| crystal | case | functional | remark | Ir 4f7/2 core-level binding energy relative to E<sub>F</sub> (calibrated against one experimental peak) [eV] | XPS chemical shift of Ir 4f7/2 from the substrate component [eV] |
|---|---|---|---|---|---|
| Ir(111)-(2×2) with 0.25 ML of O in fcc sites | surface Ir atom (bonded to O and 9 Ir, and to Cl of the adsorbate; 1.0 Å below the adsorbate-free surface's top heavy atom) beside reacted MoCl5 (split into Cl4Mo (on Ir and O) and Cl (on Ir)), areal coverage of 0.98 per square nanometer | RPBE ΔSCF on r²SCAN+rVV10 geometries | its lab check passed, but had no case like this; other products may be lower | 60.90 | 0.09 |